First-principles data

Formula, Symmetry, Theory, Remark, E_form [eV atom⁻¹]
Ti2Ca2SO5, Fmm2, r²SCAN, -, -3.1
RbSbS2, P-1, DFT-LDA, doubtful: it includes the strain energy of another functional's geometry, -0.8
Fe3S, I-4, r²SCAN, doubtful: it includes the strain energy of another functional's geometry, 0.0
Au2Pt, P-3m1, TM, doubtful: it includes the strain energy of another functional's geometry, 0.0